tetragonal W2Ge [P4/mmm, #123] by DFT (r2SCAN) => ρ_calc 15.76 g cm⁻³, electronic DOS g(EF) 0.30 per eV per atom
Ti2Fe2CoGa [P-3m1] by DFT (r2SCAN) => ρ_calc 7.63 g cm⁻³, formation energy ΔEcp relative to the most competing phases 72 meV atom⁻¹, cohesive energy Ec 4.68 eV per atom
monoclinic Ag3TaF8 [C2/c, #15] by r2SCAN+rVV10 => ρ_calc 6.86 g cm⁻³, formation energy ΔEcp relative to the most competing phases -24 meV atom⁻¹, cohesive energy Ec 4.45 eV per atom
monoclinic Ba2FeS4 [P21/m, #11] by r2SCAN+rVV10 => ρ_calc 4.28 g cm⁻³, formation energy ΔEcp relative to the most competing phases 28 meV atom⁻¹, cohesive energy Ec 4.72 eV per atom, electronic DOS g(EF) 0.16 per eV per atom
orthorhombic LiZnSnSbO6 [Pnn2, #34] by r2SCAN+rVV10 => ρ_calc 6.08 g cm⁻³, formation energy ΔEcp relative to the most competing phases 14 meV atom⁻¹, cohesive energy Ec 4.53 eV per atom
full-Heusler Ru2VSi, spin-unpolarized by DFT (r2SCAN) => ρ_calc 9.16 g cm⁻³, cohesive energy Ec 6.08 eV per atom, electronic DOS g(EF) 1.235 per eV per atom
orthorhombic BaLaCuH4O [Ama2, #40] by DFT (r2SCAN) => ρ_calc 5.05 g cm⁻³, formation energy ΔEcp relative to the most competing phases 69 meV atom⁻¹, cohesive energy Ec 3.86 eV per atom
trigonal BaPt3Sb2 [P-3m1, #164] by DFT (r2SCAN) => ρ_calc 11.56 g cm⁻³, formation energy ΔEcp relative to the most competing phases 83 meV atom⁻¹, cohesive energy Ec 4.70 eV per atom, electronic DOS g(EF) 0.47 per eV per atom
monoclinic Y4Hf5N10 [Cm, #8] by DFT (r2SCAN) => ρ_calc 8.99 g cm⁻³, formation energy ΔEcp relative to the most competing phases 44 meV atom⁻¹, cohesive energy Ec 6.99 eV per atom, electronic DOS g(EF) 0.18 per eV per atom
rhombohedral Al6TeO12 [R-3, #148] by DFT (r2SCAN) => ρ_calc 4.64 g cm⁻³, formation energy ΔEcp relative to the most competing phases 138 meV atom⁻¹, cohesive energy Ec 5.78 eV per atom
orthorhombic ordered W0.5Mo0.5GaB [Pmmn, #59] by DFT (r2SCAN) => ρ_calc 10.52 g cm⁻³, formation energy ΔEcp relative to the most competing phases 86 meV atom⁻¹, cohesive energy Ec 5.51 eV per atom, electronic DOS g(EF) 0.21 per eV per atom
IrPtZn2 [P4/mmm] by revTPSS => ρ_calc 15.86 g cm⁻³, electronic DOS g(EF) 0.26 per eV per atom
IrPtZnAl [F-43m] by DFT (r2SCAN) => ρ_calc 14.45 g cm⁻³, formation energy ΔEcp relative to the most competing phases 102 meV atom⁻¹, cohesive energy Ec 5.20 eV per atom, electronic DOS g(EF) 0.37 per eV per atom
trigonal Ra5Hg4As2 [P-3m1, #164] by r2SCAN+D4 => ρ_calc 7.36 g cm⁻³, formation energy ΔEcp relative to the most competing phases 63 meV atom⁻¹, electronic DOS g(EF) 0.42 per eV per atom
trigonal ordered Ga0.5Al0.5N [P3m1, #156] by r2SCAN+rVV10 => ρ_calc 4.77 g cm⁻³, formation energy ΔEcp relative to the most competing phases 8 meV atom⁻¹, cohesive energy Ec 5.28 eV per atom
Mn3Si [I4/mmm] by r2SCANh => ρ_calc 5.77 g cm⁻³, formation energy ΔEcp relative to the most competing phases 42 meV atom⁻¹; vs experiment: Mn3Si (cubic, Fm-3m): density = 6.6 g/cm³ (theoretical density)
PbMgGeS4 [I-4] by DFT (r2SCAN) => ρ_calc 4.28 g cm⁻³, cohesive energy Ec 3.70 eV per atom
triclinic BaAl2HfO6 [P-1, #2] by DFT (r2SCAN) => ρ_calc 5.52 g cm⁻³, cohesive energy Ec 6.71 eV per atom
orthorhombic tin telluride [Pnma, #62] by r2SCAN+rVV10 => ρ_calc 6.35 g cm⁻³, formation energy ΔEcp relative to the most competing phases 13 meV atom⁻¹, cohesive energy Ec 3.26 eV per atom; vs experiment: SnTe (Fm-3m): cohesive energy = 568 kJ/mol (heats of formation); SnTe (rock salt, Fm-3m): density = 6.4 g/cm³ (300 K)
orthorhombic Nb11VSi11B [Amm2, #38] by DFT (r2SCAN) => ρ_calc 6.48 g cm⁻³, formation energy ΔEcp relative to the most competing phases 93 meV atom⁻¹, cohesive energy Ec 6.11 eV per atom, electronic DOS g(EF) 0.47 per eV per atom
rhombohedral BiSbO3(SeO4) [R-3, #148] by r2SCAN+rVV10 => ρ_calc 6.06 g cm⁻³, cohesive energy Ec 3.96 eV per atom
tetragonal Ti3ReNiCu3 [P4mm, #99] by DFT (r2SCAN) => ρ_calc 8.94 g cm⁻³, formation energy ΔEcp relative to the most competing phases 1 meV atom⁻¹, cohesive energy Ec 5.03 eV per atom, electronic DOS g(EF) 0.40 per eV per atom
rhombohedral EuTi16Ge15O48 [R3, #146] by r2SCAN+U+rVV10 => ρ_calc 4.23 g cm⁻³, formation energy ΔEcp relative to the most competing phases 122 meV atom⁻¹
tetragonal Zr4CoP [P4/mcc, #124] by DFT (r2SCAN) => ρ_calc 6.78 g cm⁻³, formation energy ΔEcp relative to the most competing phases 119 meV atom⁻¹, cohesive energy Ec 5.75 eV per atom, electronic DOS g(EF) 0.98 per eV per atom